Compound; Space group; Method; Elastic stiffness constant C33 [GPa]; Elastic stiffness constant C44 [GPa]; Poisson's ratio (Hill); Polycrystalline longitudinal elastic wave velocity vl [km/s]; vt (polycrystal) [km/s]; θD^el [K]
CaAl2S4; I422; PBEsol+SOC; 146.9; 26.18; 0.254; 5.596; 3.213; 384.1